{"compound": "amorphous gallium-zinc oxide (2:1 Ga:Zn)", "system": "O vacancy holding one H (charge 0; as H on metal; the missing O was bonded to 3 Ga; nearest metals Ga at 1.7 Å, Ga at 2.0 Å, Ga at 2.0 Å, Zn at 3.5 Å and Ga at 3.5 Å)", "method": "HSE06", "remark": "not checked against measurements; a learned potential made the glass", "energy above the average of the two neighbouring charge states (positive values indicate a form that is never stable) [eV]": 0.86}